First-principles data

We ran PBEsol+DMFT on a neutral Pt vacancy in CoPtZn2 (space group P4/mmm) (32-atom cell) and found that its largest lasting moment of a d shell in the paramagnet is 0.939 μB and its largest instantaneous moment of a d shell is 1.554 μB.